DFT results

Calculations on a surface Ru atom (bonded to 9 Ru, and to Cl of the adsorbate; level with the adsorbate-free surface's top heavy atom; one of 9 alike) beside reacted GeCl4 (split into ClGe (on Ru) and 3 × Cl (on Ru)) on clean Ru(0001) (adsorbed at a surface density of 0.99 × 10¹⁴ per cm²) with r2SCAN on r2SCAN+rVV10 geometries (remark: other products may be lower) yield a Ru Bader charge (ground state) of 0.12 e, a q_Bader(Ru) with the core hole (hole charge included) of -0.17 e and a difference between the highest and lowest initial-state Ru 3d5/2 shifts of like atoms of 0.11 eV.